First-principles data

* ScCp3 adsorbed on Sc/Si-terminated ScSi(010) (axes c < a < b): rev-vdW-DF2 shortest bond from adsorbate C to surface Sc 2.54 Å, shortest bond from adsorbate H to surface Sc 2.25 Å, longest Sc-C bond length within the adsorbate 2.69 Å, longest C-C bond length within the adsorbate 1.45 Å
* Al(CH₃CH(CH₂)CH₃)3I adsorbed on the Al/Sc-terminated Al₃Sc(111) surface: rev-vdW-DF2 (remark: an adsorbate has partly split) shortest bond from adsorbate C to surface Sc 2.74 Å, shortest bond from adsorbate H to surface Sc 2.24 Å, shortest bond from adsorbate I to surface Sc 2.99 Å, shortest bond from adsorbate I to surface Al 2.99 Å, longest Al-C bond length within the adsorbate 2.03 Å, longest C-C bond length within the adsorbate 1.54 Å